{"formula": "InGaZnO4 (IGZO)", "sg": "P2/m, No. 10", "case": "Zn-W pair (Zn_Ga–W_In), Ga and Zn ordered in rows, charge 0, spin 1, on the In site with 6 O at a mean 2.19 Å, about Cs symmetry, nucleus: In with 6 O at 2.14 to 2.24 Å, 3.34 Å from the atom with the most spin, mean of 2 alike", "xc": "DD-PBE0 on HSE06 geometries", "remark": "sensitive to the k-mesh", "quadrupolar coupling constant CQ of ¹¹⁵In [MHz]": 154, "spin-up minus spin-down electron count in the atom's Voronoi cell [electrons]": 0.017}
{"formula": "m-hafnium oxide", "case": "Y-In pair (Y_Hf–In_Hf), charge -1, spin 1/2, about C1 symmetry, nucleus: In with 7 O at 2.08 to 2.50 Å, part of the defect, 2.5 Å from the atom with the most spin", "xc": "DD-PBE0 on HSE06 geometries", "remark": "this charge is never the stable one", "quadrupolar coupling constant CQ of ¹¹⁵In [MHz]": 153, "spin-up minus spin-down electron count in the atom's Voronoi cell [electrons]": -0.002}
{"formula": "bixbyite In2O3", "sg": "Ia-3", "case": "C on O's site next to Sn on In's site, charge 0, spin 1/2, on the In site with 6 O at a mean 2.18 Å, about C1 symmetry, nucleus: In with 1 C at 2.15 Å and 5 O at 2.19 to 2.29 Å, 2.15 Å from the atom with the most spin", "xc": "hybrid DFT (HSE06)", "quadrupolar coupling constant CQ of ¹¹⁵In [MHz]": -335, "η": 0.26, "spin-up minus spin-down electron count in the atom's Voronoi cell [electrons]": 0.002, "spin-up minus spin-down s occupation in the atom's PAW sphere [electrons]": -0.005, "d contribution to the site's PAW-sphere spin magnetisation [electrons]": 0.004}
{"formula": "rutile SnO2", "sg": "P42/mnm", "case": "In on Sn's site next to N on O's site, charge +3, spin 1/2, about C1 symmetry, nucleus: In with 4 O at 1.97 to 2.23 Å and 1 N at 2.29 Å, part of the defect, 2.29 Å from the atom with the most spin", "xc": "PBEsol on HSE06 geometries", "quadrupolar coupling constant CQ of ¹¹⁵In [MHz]": 293, "spin-up minus spin-down electron count in the atom's Voronoi cell [electrons]": 0.023}
{"formula": "beta-gallium oxide", "sg": "C2/m, No. 12", "case": "Mg-In pair (Mg_Ga–In_Ga), charge 0, spin 1/2, on the Ga site with 6 O at a mean 2.00 Å and the Ga site with 6 O at a mean 2.00 Å, about C1 symmetry, nucleus: In with 6 O at 2.08 to 2.20 Å, part of the defect, 4.8 Å from the atom with the most spin", "xc": "hybrid DFT (HSE06)", "quadrupolar coupling constant CQ of ¹¹⁵In [MHz]": 130, "η": 0.14, "spin-up minus spin-down electron count in the atom's Voronoi cell [electrons]": 0.000}
{"formula": "GaN (gallium nitride)", "case": "Mg-In pair (Mg_Ga–In_Ga), charge 0, spin 1/2, about C1 symmetry, nucleus: In with 4 N at 2.07 to 2.13 Å, part of the defect, 4.6 Å from the atom with the most spin", "xc": "PBEsol on HSE06 geometries", "remark": "may not be the lowest state of this charge; the cell is far too small for this state; not a gapped ground state in this method; sensitive to the k-mesh", "quadrupolar coupling constant CQ of ¹¹⁵In [MHz]": -89.0, "spin-up minus spin-down electron count in the atom's Voronoi cell [electrons]": 0.001}